Computed values

DFT (r2SCAN) gives Ca2MgAu4Si3 (P-4m2) an interband imaginary permittivity ε″ at 0.5 eV of 56, an interband imaginary permittivity ε″ at 0.75 eV of 33, an interband imaginary permittivity ε″ at 1 eV of 18, an interband imaginary permittivity ε″ at 1.25 eV of 16, an interband imaginary permittivity ε″ at 1.5 eV of 14 and an interband imaginary permittivity ε″ at 2 eV of 11.
DFT (r2SCAN) gives Ga2Al (P4/mmm) an average Bader volume of Ga of 20.6 Å3 and an average Bader volume of Al of 12.2 Å3.
r2SCAN+rVV10 predicts that CaLaTe2 (P4/mmm) has a plasma energy of 3.82 eV, a root mean square (RMS) electron velocity on the Fermi surface of 7.11 ×10⁵ m/s, a product of resistivity and mean free path of 24.3 ×10⁻¹⁶ Ω m², a minimum plasma frequency of 3.76 eV, a largest principal value of ωp of 3.85 eV and a ρλ along the most favorable axis of 23.9 ×10⁻¹⁶ Ω m².
r2SCAN+rVV10 gives ScSAt (Pmmn) an effective hole mass parallel to a of 0.17 mₑ, a hole effective mass along [001] of 1.0 mₑ and an effective mass of holes in the b direction of 1.2 mₑ.
DFT (r2SCAN) predicts that La2Au3Ge (Pmm2) has an occupation n_4s per Ge atom of 1.5, a centre of gravity of the occupied Ge 4s states with respect to the Fermi energy of -8.65 eV, an occupation n_4p per Ge atom of 3.0 and a centre of gravity of the occupied Ge 4p states with respect to the Fermi energy of -2.62 eV.
r2SCAN+rVV10 predicts that In2SbP (Cm) has a C11 of 104 GPa, a C12 of 28.8 GPa, a C13 of 36.8 GPa, a C22 of 98.5 GPa, a C23 of 41.1 GPa and a C33 of 91.0 GPa.
DFT (r2SCAN) gives RbLiMgO2 (C2/m) an average volume per atom of 14 Å³/atom.
r2SCAN+U gives Li2CdNpF8 (I-4) an electric field gradient Vzz at Cd of -2.23 ×10²¹ V/m² and a cadmium electric field gradient (EFG) asymmetry parameter of 0.00.
DFT (r2SCAN) predicts that ScMn2Si2 (I4/mmm) has a C11 of 200 GPa, a C12 of 122 GPa, a C13 of 81.5 GPa, a C33 of 254 GPa, a C44 of 94.0 GPa and a C66 of 119 GPa.
DFT (r2SCAN) predicts that Sc4IrTe (Pnma) has an average Bader volume of Sc of 13.6 Å3, an average Bader volume of Ir of 38.2 Å3 and an average Bader volume of Te of 38.0 Å3.
DFT (r2SCAN) predicts that Rb4KNaBi2 (P-6m2) has a band gap Eg neglecting spin-orbit coupling (r2SCAN) of 0.22 eV.
DFT (r2SCAN) predicts that Hf2Ti4In2N (I4/mmm) has an electronic density of states at the Fermi level N(EF) of 0.74 per eV per atom.
DFT (r2SCAN) predicts that Zn6GaAl5 (Cmmm) has an optical reflectivity R at 450 nm of 87 %, an optical reflectivity R at 550 nm of 79 %, an optical reflectivity R at 633 nm of 73 % and an optical reflectivity R at 650 nm of 72 %.
hybrid DFT (HSE06) predicts that Mn2CrTaO6 (R3) has a calculated band gap Eg of 3.9 eV.
r2SCAN+U shifted to the HSE06 gap predicts that Ba2Co(OH)6 (P21/c) has a long-wavelength refractive index of 1.73, a high-frequency dielectric constant of 3.00, a real part of the complex refractive index at 589 nm of 1.75, a long-wavelength birefringence of 0.008, a birefringence Δn at 589 nm of 0.008 and an Abbe number of 51.
r2SCAN+rVV10 predicts that BiSbTe2S (R3m) has a mh* (ab plane) of 0.26 mₑ and a hole effective mass along [001] of 0.21 mₑ.